Calculated properties

- CRe₂SiY in Cmcm, uniaxial [100] strain of -0.75%: GGA-PBE near-Fermi-level density of states (DOS, window half-width ≈ 0.2 eV) 0.439 states/eV per atom